Computed values

Crystal & System & Functional & Result \\
\hline
[Zr(C$_{2}$O$_{4}$)$_{2}$(H$_{2}$O)$_{4}$] species in an aqueous medium & square antiprismatic, singlet, ligand bound by 4 carboxyl O; ligand, in any protonation state: oxalate & ωB97M-V/SMD//B3LYP-D4 with no outer waters & lowest Wiberg bond order from Zr to the ligand's carboxyl O 0.48; highest Wiberg bond order from Zr to the ligand's carboxyl O 0.54; lowest Wiberg bond order from Zr to water 0.34; highest Wiberg bond order from Zr to water 0.35 \\
[Zr(C$_{2}$H$_{3}$O$_{2}$)$_{2}$(OH)$_{2}$(H$_{2}$O)] species in an aqueous medium & distorted pentagonal bipyramidal, singlet, ligand bound by 4 carboxyl O; ligand, in any protonation state: acetate & ωB97M-V/SMD//B3LYP-D4 with no outer waters & lowest Wiberg bond order from Zr to the ligand's carboxyl O 0.34; highest Wiberg bond order from Zr to the ligand's carboxyl O 0.37; lowest Wiberg bond order from Zr to hydroxide 0.86; highest Wiberg bond order from Zr to hydroxide 0.95; Wiberg bond order from Zr to water 0.28 \\